DFT results

Crystal; System; Functional; Remark; ¹¹⁵In NQCC (C_Q) [MHz]; EFG asymmetry parameter η
InGaZnO₄ (amorphous); "In atom (bonded to 6 O; 3.87 Å from the defect) at interstitial H (charge +1; as a hydroxyl; nearest metals Ga at 2.5 Å, Zn at 2.6 Å, Zn at 2.7 Å, In at 2.7 Å and Zn at 3.1 Å)"; r2SCAN; "such values missed their lab check, which had only other elements; a learned potential made the glass"; -174; 0.48